Calculated properties

Calculations on Hf at the Al position adjacent to Zr at the Al position in aluminum nitride (charge 0, spin 1, about Cs symmetry, nucleus: Al with 4 N at 1.86 to 1.90 Å, 3.2 Å from the atom with the most spin, mean of 2 alike) with r²SCAN on HSE06 geometries (remark: the ground state is unsure; the isotropic part lacks core polarization) yield an isotropic ²⁷Al HFCC of 3.27 MHz and an axial part b of the aluminum-27 hyperfine interaction (A∥ = A_iso + 2b) of 0.41 MHz.